RPBE//rev-vdW-DF2 run on RhCl(CO)(ads) → RhCl(ads) + CO(ads) on O-covered Rh(211), initial O coverage 15.0 atoms nm⁻², slab cell with a surface area of 1.07 nm² (remark: this method puts whole depositions too far uphill; the surface itself rearranges; the layer rearranges into a higher form than its reference, and a lower one may exist; an adsorbed state may be short-lived; the search may have missed a lower arrangement of the layer) finished: reaction energy for separately adsorbed reactants and products = 1.07 eV
optB88-vdW//rev-vdW-DF2 run on splitting of surface-bound HI into hydrogen and iodine adatoms on the (110) face of molybdenum already carrying 4.5 N(CH3)2 per square nanometer, slab cell with a surface area of 1.12 nm² (remark: not checked against measurements; the layer rearranges into a higher form than its reference, and a lower one may exist) finished: reaction energy for separately adsorbed reactants and products = -2.33 eV
r2SCAN+rVV10 run on amorphous Si3N4 substrate covered with NH2 at 4.3 per nm² and NH at 4.3 per nm², etch step (*N)2(*NH)SiF + HF(g) → (*N)(*NH)SiF2 + *NH (HF breaking the Si-N back bond (to *N)), Si site with initial bond lengths Si-F 1.61 Å and Si-N 1.70, 1.78, 1.82 Å, breaking the 1.78 Å bond, 1.16 nm² cell (remark: not checked against measurements; one patch of a glass that a learned potential made; one site of one small amorphous model; the surface is metastable, as it has a lower form) finished: ΔE_r for the best of the sites examined (separated reactants to product) = -2.25 eV
r2SCAN+rVV10//rev-vdW-DF2 run on surface reaction CH2C* → CHC* + H* over η2-CuAl(001) (Al/Cu termination, b < c < a setting) (remark: not checked against measurements) finished: reaction energy for separately adsorbed reactants and products = 0.46 eV
RPBE//rev-vdW-DF2 run on SiH2Cl2(ad) → SiHCl2(ad) + H(ad) on Ni/Si-terminated NiSi(111) precovered with PF3 at 2.6 × 10¹⁴ cm⁻², slab cell with a surface area of 1.16 nm² (remark: not checked against measurements) finished: reaction energy for separately adsorbed reactants and products = -0.99 eV
RPBE//rev-vdW-DF2 run on conversion of adsorbed Al(C2H5)3F and adsorbed RuF4 into adsorbed Al(C2H5)2F and adsorbed Ru(C2H5)F4 on Al/Ru-terminated RuAl(110) (remark: this method puts whole depositions too far uphill; a bond is so stretched that an adsorbate may be little more than its pieces) finished: reaction energy for separately adsorbed reactants and products = -0.64 eV
r2SCAN+rVV10//rev-vdW-DF2 run on surface reaction CHOH* → CH* + OH* over Al-terminated D0_23-ZrAl3(110) (remark: not checked against measurements) finished: reaction energy for separately adsorbed reactants and products = -2.55 eV
RPBE//r2SCAN+rVV10 run on (001)-oriented Si with an otherwise H-saturated 2×1 surface reconstruction, reaction SnH3* + H* → SnH2* + H2(g) (elimination from an adsorbed fragment; the group's H leaves with the other site's H) at the two atoms of one dimer (Si-SnH3 and Si-H), A_cell = 2.36 nm² (remark: not checked against measurements; the path's product lies well above the lowest) finished: E(separated products) − E(initial state) = 1.87 eV
optB88-vdW//rev-vdW-DF2 run on dissociation step H2(a) → 2 H(a) over Ir(211) with a Cp ligand density of 2.2 nm⁻², slab cell with a surface area of 1.82 nm² (remark: not checked against measurements; it may split as it lands) finished: reaction energy for separately adsorbed reactants and products = -1.01 eV
optB88-vdW//rev-vdW-DF2 run on SiCl2OH_ads → SiClOH_ads + Cl_ads on silicon-terminated Mo5Si3(110) (remark: not checked against measurements) finished: reaction energy for separately adsorbed reactants and products = -0.46 eV
HSE06-D3(BJ)//r2SCAN+rVV10 run on otherwise clean Ge(001)-2×1, reaction CH3* + H* → CH4(g) (recombinative desorption) at facing atoms of two dimer rows (Ge-CH3 and Sn-H), 2.56 nm² cell (remark: not checked against measurements) finished: net reaction energy to the desorbed, separated products = 0.11 eV, pre-desorption reaction energy (to adsorbed products) = -0.01 eV, desorption energy of the gas-phase product = 0.12 eV
rev-vdW-DF2 on r2SCAN+rVV10 geometries run on non-crystalline MgSiO3, reaction Si-O + H2 → Si-H + H-O of one molecule with one Si-O bond, one site selected for a low-lying product, d(Si–O) = 1.62 Å, attacked Si with 4 O neighbors, leaving O with 1 Si and 2 Mg, ∠ at O = 91° and 170° from this bond (remark: the same calculation in r2SCAN+rVV10 missed its lab check on reaction energies; a learned potential made the glass; other bonds change too; the search is unsure in glasses with a metal) finished: reaction energy relative to the gas-phase molecule and the pristine glass (negative = exothermic) = 0.21 eV
RPBE//rev-vdW-DF2 run on reaction Al(N(CH3)2)2Cl* → Al(N(CH3)2)Cl* + N(CH3)2* on Al/Cu-terminated θ-CuAl2(101) (remark: this method puts whole depositions too far uphill) finished: reaction energy for separately adsorbed reactants and products = -0.05 eV
rev-vdW-DF2 run on CH3N(CH3)NH(a) → CH3N(CH2)NH(a) + H(a) on the Pt(111) facet (remark: not checked against measurements) finished: reaction energy for separately adsorbed reactants and products = 0.01 eV
rev-vdW-DF2//r2SCAN+rVV10 run on otherwise clean Ge(001)-2×1, strained by −1.5% in its plane, reaction SiH3* → SiH2* + H* (decomposition of an adsorbed fragment; the group's H moves to a surface Ge atom that is two bonds from its site, and its Si atom bonds to a surface Ge atom that is two bonds from its site) at the two atoms of one dimer (Ge-SiH3 and Ge-H), 2.48 nm² cell (remark: not checked against measurements; a state with two lone dangling bonds may have a lower, spin-polarized form) finished: Δ_rE = 0.46 eV
r2SCAN+rVV10 run on clean Cu2O(111), ligand transfer O* + SOCl2 → O-SOCl* + Cl*, which hands Cl to a top Cu atom (originally bonded to 1 O), 1.24 nm² slab cell (remark: not checked against measurements; includes a rearrangement of the surface) finished: reaction energy relative to the separated reactants = -2.94 eV